Task: estimate the r²SCAN+rVV10 result for CsHgScTe₃ (#63).
Answer: magnetization M 0.00 μB/atom

Task: estimate the hybrid DFT (HSE06) result for PmTiSbO₆ (#149) (remark: 4f moments left out).
Answer: magnetization M 0.00 μB/atom

Task: estimate the DFT (r2SCAN) result for K₂Ni₁₂As₇ (#174).
Answer: magnetization M 0.00 μB/atom

Q: What does DFT (r2SCAN) give for Ti₂AlSi₃ (#38)?
A: The magnetization M is 0.00 μB/atom.

Task: estimate the r²SCAN+rVV10 result for Mg3VIn8Sn4As16 (Cm).
Answer: magnetization M 0.00 μB/atom

Task: estimate the DFT (r2SCAN) result for Ni5Pd (Cmmm).
Answer: magnetization M 0.69 μB/atom

Task: estimate the r²SCAN0 result for Hf₇Sn₈TaF₄₈ (#139) (remark: the magnetic order is undecided).
Answer: magnetization M 0.02 μB/atom

Task: estimate the DFT (r2SCAN) result for TiRuO₄ (#65).
Answer: magnetization M 0.00 μB/atom

Q: What does DFT (r2SCAN) give for Ir₇Ga (#225)?
A: The magnetization M is 0.00 μB/atom.

Q: What does r²SCAN+U give for Li₄CoSbO₆ (#5)?
A: The magnetization M is 0.00 μB/atom.

Q: What does DFT (r2SCAN) give for Mn3Ni7Ge2 (I4/mmm)?
A: The magnetization M is 1.28 μB/atom.

Q: What does DFT (r2SCAN) give for Ti₄CuGa₅ (#123)?
A: The magnetization M is 0.00 μB/atom.

Q: What does DFT (r2SCAN) give for La₈Hf₁₅NbIr₁₆ (#115)?
A: The magnetization M is 0.00 μB/atom.

Task: estimate the r²SCAN+rVV10 result for Ca₃Zr₂O₇ (#63).
Answer: magnetization M 0.00 μB/atom

Q: What does DFT (r2SCAN) give for LaNi₄Pt (#216)?
A: The magnetization M is 0.37 μB/atom.

Q: What does DFT (r2SCAN) give for SrPd₂Ga₃ (#191)?
A: The magnetization M is 0.00 μB/atom.

Task: estimate the r²SCAN+rVV10 result for Sn₃As₂Te₂S₄ (#166).
Answer: magnetization M 0.00 μB/atom

Task: estimate the r²SCAN+rVV10 result for Mg₃Pd₄Si (#139).
Answer: magnetization M 0.00 μB/atom

Q: What does r²SCAN+rVV10 give for Ag₃InF₇ (#15)?
A: The magnetization M is 0.00 μB/atom.

Q: What does DFT (r2SCAN) give for Ba2La2Se5 (Pnma)?
A: The magnetization M is 0.00 μB/atom.

Q: What does HSEsol give for La₂ZnO₄ (#62)?
A: The magnetization M is 0.00 μB/atom.

Task: estimate the r²SCAN+rVV10 result for PdPt₂Bi₂ (#166).
Answer: magnetization M 0.00 μB/atom

Q: What does DFT (r2SCAN) give for Cu2Ge3O8 (C2/m)?
A: The magnetization M is 0.00 μB/atom.

Task: estimate the r²SCAN+rVV10 result for AlS (#194).
Answer: magnetization M 0.00 μB/atom